DFT results

According to TASK on r²SCAN geometries, heavily carbon-doped InP (F-43m, 1.2×10²¹ dopant atoms/cm³ on 6.25% of the indium sites) (periodic array of neutral dopants, at the undoped r2SCAN+rVV10 lattice, site symmetry 3m, no spin-orbit coupling) (remark: not checked against measurements; another form is close in energy, and other methods may prefer it) has a theoretical E_LUMO − E_HOMO of the doped cell over the sampled k-points of 0.584 eV. At the TASK on r²SCAN geometries level, 4H-SiC (P63mc) with Ge on 2.78% of the C sites (1.3×10²¹ cm⁻³) (periodic array of neutral dopants, site beside 4 Si (quasi-cubic), at the undoped r2SCAN lattice, site symmetry 3m, no spin-orbit coupling) (remark: not checked against measurements; another form is close in energy, and other methods may prefer it) shows a theoretical E_LUMO − E_HOMO of the doped cell over the sampled k-points of 2.233 eV. According to LAK on r²SCAN geometries, Se-doped InGaZnO4 (R3m, 6.25% of O sites substituted, 3.1×10²¹ cm⁻³) (crystal with Ga and Zn in separate layers, periodic array of neutral dopants, site beside 1 Ga and 3 Zn, at the undoped r2SCAN lattice, site symmetry 3m, no spin-orbit coupling) (remark: not checked against measurements; another form is close in energy, and other methods may prefer it) has a theoretical E_LUMO − E_HOMO of the doped cell over the sampled k-points of 1.494 eV.